First-principles data

With ωB97M-V//ωB97X-D3(BJ), we obtain for gaseous InMe2F (name: fluorodimethylindium) a C(2p) character of the hole left by vertical ionisation of 74 %, a F(2p) character of the hole left by vertical ionisation of 8 %, an In(5p) character of the hole left by vertical ionisation of 7 %, a H(1s) character of the hole left by vertical ionisation of 4 % and an rms radius of the hole orbital for vertical ionization of 2.1 Å.

Calculations on gaseous SnH3(OSiMe3) (name: trihydrido(trimethylsiloxo)tin) with ωB97M-V//ωB97X-D3(BJ) yield a C(2p) character of the hole left by vertical ionisation of 41 %, an O(2p) character of the hole left by vertical ionisation of 40 %, a H(1s) character of the hole left by vertical ionisation of 9 % and an rms radius of the hole orbital for vertical ionization of 2.0 Å.

With ωB97M-V//ωB97X-D3(BJ), we obtain for gaseous HfH(vinyl)3 (name: hydridotrivinylhafnium) a C(2p) character of the hole left by vertical ionisation of 55 %, a Hf(5d) character of the hole left by vertical ionisation of 23 %, a H(1s) character of the hole left by vertical ionisation of 12 %, a C(2s) character of the hole left by vertical ionisation of 6 % and an rms radius of the hole orbital for vertical ionization of 2.1 Å.

With ωB97M-V//ωB97X-D3(BJ), we obtain for gaseous Ti(tBu)Cl3 (name: (tert-butyl)trichlorotitanium) a C(2p) character of the hole left by vertical ionisation of 47 %, a Ti(3d) character of the hole left by vertical ionisation of 27 %, a H(1s) character of the hole left by vertical ionisation of 15 %, a Cl(3p) character of the hole left by vertical ionisation of 4 % and an rms radius of the hole orbital for vertical ionization of 1.8 Å.

Calculations on gaseous tBu (name: tert-butyl radical) with ωB97M-V//ωB97X-D3(BJ) yield a C(2p) character of the hole left by vertical ionisation of 72 %, a H(1s) character of the hole left by vertical ionisation of 26 % and an rms radius of the hole orbital for vertical ionization of 1.6 Å.

With ωB97M-V//ωB97X-D3(BJ), we obtain for gaseous YEtCl2 (name: dichloro(ethyl)yttrium) a C(2p) character of the hole left by vertical ionisation of 70 %, an Y(4d) character of the hole left by vertical ionisation of 10 %, a H(1s) character of the hole left by vertical ionisation of 8 %, a fraction of the vertically ionized orbital outside the occupied free-atom shells of 5 % and an rms radius of the hole orbital for vertical ionization of 1.5 Å.

With ωB97M-V//ωB97X-D3(BJ), we obtain for gaseous Ta(vinyl)Cl4 (name: tetrachloro(vinyl)tantalum) a C(2p) character of the hole left by vertical ionisation of 77 %, a Cl(3p) character of the hole left by vertical ionisation of 16 % and an rms radius of the hole orbital for vertical ionization of 1.8 Å.

Calculations on gaseous Nb(vinyl)F4 (name: tetrafluoro(vinyl)niobium) with ωB97M-V//ωB97X-D3(BJ) yield a C(2p) character of the hole left by vertical ionisation of 90 %, a fraction of the vertically ionized orbital outside the occupied free-atom shells of 4 % and an rms radius of the hole orbital for vertical ionization of 1.4 Å.

With ωB97M-V//ωB97X-D3(BJ), we obtain for gaseous BeMe2 (name: dimethylberyllium) a C(2p) character of the hole left by vertical ionisation of 84 %, a C(2s) character of the hole left by vertical ionisation of 6 %, a fraction of the vertically ionized orbital outside the occupied free-atom shells of 7 % and an rms radius of the hole orbital for vertical ionization of 1.8 Å.

With ωB97M-V//ωB97X-D3(BJ), we obtain for gaseous GeH3(iPr) (name: isopropylgermane) a C(2p) character of the hole left by vertical ionisation of 49 %, a H(1s) character of the hole left by vertical ionisation of 26 %, a Ge(4p) character of the hole left by vertical ionisation of 22 % and an rms radius of the hole orbital for vertical ionization of 1.9 Å.

With ωB97M-V//ωB97X-D3(BJ), we obtain for gaseous CHF=CH (name: 2-fluorovinyl radical) a C(2p) character of the hole left by vertical ionisation of 79 %, a F(2p) character of the hole left by vertical ionisation of 16 %, a fraction of the vertically ionized orbital outside the occupied free-atom shells of 5 % and an rms radius of the hole orbital for vertical ionization of 1.3 Å.

With ωB97M-V//ωB97X-D3(BJ), we obtain for gaseous Al(iBu)3 (name: triisobutylaluminium (TIBA)) a C(2p) character of the hole left by vertical ionisation of 78 %, an Al(3p) character of the hole left by vertical ionisation of 9 %, a H(1s) character of the hole left by vertical ionisation of 7 %, a C(2s) character of the hole left by vertical ionisation of 5 % and an rms radius of the hole orbital for vertical ionization of 2.3 Å.